DFT results

| formula | space group | method | result |
|---|---|---|---|
| LiSrAs | P63/mmc | r2SCAN+rVV10 | highest hole effective mass in any crystal direction 0.597 m_0; splitting between the top two valence bands at the VBM 0.01 eV; limited electron density-of-states effective mass 1.32 m_0 |
| PbCN₂ | C2/m, monoclinic | r2SCAN | highest hole effective mass in any crystal direction 12.01 m_0; hole density-of-states effective mass 2.18 m_0; splitting between the top two valence bands at the VBM 0.26 eV; minimum energy spacing between the highest and second-highest valence bands near the band edge 0.05 eV; ratio of largest to smallest in-plane hole effective mass 6.2; in-plane m*h,min 0.35 m_0 |
| TlSe-type TlInS2 | I4/mcm | r2SCAN+rVV10 | highest hole effective mass in any crystal direction 1.84 m_0; splitting between the top two valence bands at the VBM 1.17 eV; minimum CB to CB+1 separation ΔE_min around the CBM 1.72 eV; minimum energy spacing between the highest and second-highest valence bands near the band edge 1.08 eV; limited electron density-of-states effective mass 0.42 m_0 |
| CaAs₂O₆ | P3̄1m, trigonal | r2SCAN | highest hole effective mass in any crystal direction 8.32 m_0; splitting between the top two valence bands at the VBM 0.21 eV; minimum CB to CB+1 separation ΔE_min around the CBM 1.64 eV; minimum energy spacing between the highest and second-highest valence bands near the band edge 0.01 eV; absolute CBM offset between spin channels 0.00 eV; energy separation between the VBM and the opposite-spin valence band edge 0.00 eV |